* scandium niobium carbide Sc3Nb2C4 (space group C2/m): r2SCAN meta-GGA Nb–C nearest-neighbor distance 2.10 Å, Sc–C nearest-neighbor distance 2.26 Å
* ordered Mg2.5Zn0.5Al (space group Cmcm): r2SCAN meta-GGA Zn–Al nearest-neighbor distance 2.66 Å, Mg–Zn nearest-neighbor distance 2.80 Å, Mg–Al nearest-neighbor distance 2.93 Å
* Sr2Pt4Ga3Si (space group P-4m2): r2SCAN meta-GGA Pt–Ga nearest-neighbor distance 2.50 Å, Pt–Si nearest-neighbor distance 2.50 Å, Sr–Pt nearest-neighbor distance 3.34 Å
* Y6As5Te (space group C2/m): r²SCAN+rVV10 Y–As nearest-neighbor distance 2.81 Å, Y–Te nearest-neighbor distance 3.05 Å
* Mn6OF11 (space group Cm): r²SCAN+U Mn–O nearest-neighbor distance 1.81 Å, Mn–F nearest-neighbor distance 2.01 Å
* V5W11 intermetallic (space group P4/mmm): r2SCAN meta-GGA V–W nearest-neighbor distance 2.68 Å, nearest-neighbour W–W distance 2.69 Å
* K2CuTaS4 (space group Fddd): r²SCAN+rVV10 Ta–S nearest-neighbor distance 2.28 Å, Cu–S nearest-neighbor distance 2.33 Å, K–S nearest-neighbor distance 3.35 Å
* rubidium potassium silver fluoride Rb4K3AgF8 (space group R-3m): r2SCAN meta-GGA Ag–F nearest-neighbor distance 2.59 Å, K–F nearest-neighbor distance 2.65 Å, Rb–F nearest-neighbor distance 2.76 Å
* Ca13Mg2 intermetallic (space group P-1): r2SCAN meta-GGA Ca–Mg nearest-neighbor distance 3.44 Å, nearest-neighbour Ca–Ca distance 3.57 Å
* CsRbNbI6 (space group C2): r²SCAN+rVV10 Nb–I nearest-neighbor distance 2.80 Å, Rb–I nearest-neighbor distance 3.58 Å, Cs–I nearest-neighbor distance 3.69 Å
* CoSeS (space group P213): r2SCAN meta-GGA Se–S nearest-neighbor distance 2.27 Å, Co–S nearest-neighbor distance 2.34 Å
* BaMn2PN (space group Cmcm): r2SCAN meta-GGA Mn–N nearest-neighbor distance 2.02 Å, Mn–P nearest-neighbor distance 2.46 Å, Ba–P nearest-neighbor distance 3.18 Å
* Cs2SbH (space group Pnma): r²SCAN+rVV10 Sb–H nearest-neighbor distance 1.74 Å, Cs–H nearest-neighbor distance 3.24 Å
* Ni3Fe(PO4)4 (space group Pm): r²SCAN+U P–O nearest-neighbor distance 1.51 Å, Ni–O nearest-neighbor distance 1.88 Å, Fe–O nearest-neighbor distance 1.92 Å
* Mg2Pd3Cu (space group P4/mmm): r2SCAN meta-GGA Pd–Cu nearest-neighbor distance 2.62 Å, Mg–Pd nearest-neighbor distance 2.68 Å
* Sr2NiZn7 intermetallic (space group P-4m2): r2SCAN meta-GGA Ni–Zn nearest-neighbor distance 2.47 Å, nearest-neighbour Zn–Zn distance 2.47 Å, Sr–Ni nearest-neighbor distance 3.32 Å
* cesium rubidium manganese chloride Cs2RbMn3Cl9 (space group R-3m): r²SCAN+U+rVV10 Mn–Cl nearest-neighbor distance 2.50 Å, Cs–Cl nearest-neighbor distance 3.59 Å, Rb–Cl nearest-neighbor distance 3.59 Å
* tantalum chromium phosphide TaCrP (space group P-62m): r2SCAN meta-GGA Cr–P nearest-neighbor distance 2.34 Å, Ta–P nearest-neighbor distance 2.58 Å
* Mg14MnBi intermetallic (space group Amm2): r2SCAN meta-GGA nearest-neighbour Mg–Mg distance 3.09 Å, Mg–Mn nearest-neighbor distance 3.11 Å, Mn–Bi nearest-neighbor distance 3.16 Å
* silver cadmium chloride Ag2CdCl5 (space group Cmcm): r²SCAN+rVV10 Ag–Cl nearest-neighbor distance 2.48 Å, Cd–Cl nearest-neighbor distance 2.54 Å
* C5H2BrI2N (space group Pnma): r²SCAN+rVV10 C–H nearest-neighbor distance 1.08 Å, C–N nearest-neighbor distance 1.33 Å, nearest-neighbour C–C distance 1.39 Å, C–Br nearest-neighbor distance 1.88 Å, C–I nearest-neighbor distance 2.09 Å
* barium zinc protactinium sulfide Ba2ZnPaS5 (space group Cmc21): r²SCAN+rVV10 Zn–S nearest-neighbor distance 2.25 Å, Pa–S nearest-neighbor distance 2.66 Å, Ba–S nearest-neighbor distance 3.06 Å
* Nb2Ni2Au intermetallic (space group P4/mbm): r2SCAN meta-GGA nearest-neighbour Ni–Ni distance 2.40 Å, Nb–Ni nearest-neighbor distance 2.52 Å, Ni–Au nearest-neighbor distance 2.67 Å
* Sc2Mg2Cu3 intermetallic (space group R-3m): r2SCAN meta-GGA Mg–Cu nearest-neighbor distance 2.60 Å, Sc–Cu nearest-neighbor distance 2.63 Å
* FrSb (space group P212121): r²SCAN+rVV10 nearest-neighbour Sb–Sb distance 2.86 Å, Fr–Sb nearest-neighbor distance 3.85 Å
* bismuth gold oxide BiAuO3 (space group Pnma): r²SCAN+rVV10 Au–O nearest-neighbor distance 1.99 Å, Bi–O nearest-neighbor distance 2.33 Å
* gallium molybdenum telluride GaMo4Te8 (space group F-43m): r²SCAN+rVV10 Ga–Te nearest-neighbor distance 2.61 Å, Mo–Te nearest-neighbor distance 2.64 Å
* vanadium cobalt germanide V12CoGe3 (space group Pmmm): r2SCAN meta-GGA nearest-neighbour V–V distance 2.18 Å, V–Co nearest-neighbor distance 2.59 Å, V–Ge nearest-neighbor distance 2.60 Å
* Li4SiO4 (space group Cmcm): r2SCAN meta-GGA Si–O nearest-neighbor distance 1.64 Å, Li–O nearest-neighbor distance 1.89 Å
* Tl6Se2S (space group C2/m): r²SCAN+rVV10 Tl–S nearest-neighbor distance 2.85 Å, Tl–Se nearest-neighbor distance 2.99 Å
* C12H20N14Ni (space group P-1): r²SCAN+rVV10 N–H nearest-neighbor distance 1.01 Å, C–H nearest-neighbor distance 1.09 Å, nearest-neighbour N–N distance 1.16 Å, C–N nearest-neighbor distance 1.30 Å, Ni–N nearest-neighbor distance 2.05 Å
* thallium plutonium selenide Tl2PuSe3 (space group C2/m): r²SCAN+rVV10 Pu–Se nearest-neighbor distance 2.81 Å, Tl–Se nearest-neighbor distance 3.12 Å